[r2SCAN+rVV10 shifted to the HSE06 gap] Er2SiAt2 (space group #164): refractive index at 589 nm (across c) = 2.05, refractive index at 589 nm (along c) = 3.37
[r2SCAN+rVV10 shifted to the HSE06 gap] C4H8CuN2O6 (space group P21/c): refractive index at 589 nm (at 15° from a) = 1.52, refractive index at 589 nm (along b) = 1.54, refractive index at 589 nm (at 38° from c) = 1.62